Calculated properties

non-crystalline InGaZnO₄ formed by cooling at 270 kelvin per picosecond, Zn atom (bonded to 4 O at 1.89 to 2.11 Å) (the 3rd highest in coupling of 3 such), defect-free, quenched sample 8 by LAK on r²SCAN geometries (remark: such values missed their lab check; a learned potential made the glass) => C_Q (e²qQ/h) of ⁶⁷Zn -29.5 MHz